DFT results

* SrHf<sub>0.75</sub>Zr<sub>0.25</sub>O<sub>3</sub> in Pnma, #62, random solid solution: r2SCAN mixing enthalpy 0.2 meV/atom, regular-solution interaction parameter 0.005 eV per shared site, density 7.08 g/cm³, excess volume over the linear Vegard interpolation between end members 0.0 %